Crystal  Space group  System  Method  Remark  Result
monoclinic iron titanium sulfide (FeTi$_{2}$S$_{4}$)  C2/m  (001) surface plane, t$_{film}$ = 10.1 Å  r²SCAN  -  D(E) averaged from about 0.2 eV below to about 0.2 eV above E$_{F}$ 0.464 states/eV per atom
hexagonal Ba$_{2}$Ag$_{2}$CS  P-6m2  neutral missing barium atom ($\mathrm{v_{Ba}}$), pure-element reservoirs, 24-atom supercell  PBE+D3  doubtful: it includes the strain energy of another functional's geometry  E$_{f}$ 1.57 eV
cubic Sn$_{3}$GeSe$_{4}$  Pm-3m  -  rev-vdW-DF2  -  cell volume per atom 26.1 Å³ per atom
trigonal NbWS$_{3}$Se  P3m1  neutral missing sulfur atom ($\mathrm{v_{S}}$) (site 1 of 3), 24-atom supercell  LDA  doubtful  D(E) averaged from about 0.4 eV below to about 0.4 eV above E$_{F}$ 0.432 states/eV per atom
monoclinic Al$_{6}$N$_{5}$P  Cm  neutral missing aluminum atom ($\mathrm{v_{Al}}$) (site 2 of 6), pure-element reservoirs, 36-atom supercell  SCAN  doubtful: it includes the strain energy of another functional's geometry  E$_{f}$ 2.03 eV
monoclinic hafnium titanium selenide (Hf$_{3}$TiSe$_{8}$)  P2/m  -  PBE+D3(BJ)  -  cell parameter a 6.361 Å; unit cell dimension b 3.671 Å; lattice constant c 12.00 Å
tetragonal Y$_{2}$Si$_{3}$N$_{4}$O$_{3}$  P-42$_{1}$m  (100) surface plane, t$_{film}$ = 11.5 Å  PBEsol  -  theoretical band gap E$_{g}$ 1.65 eV
C  Fd-3m  (110) surface, 6.3 Å film, hydrogen-capped  r²SCAN  -  electron affinity χ 0.66 eV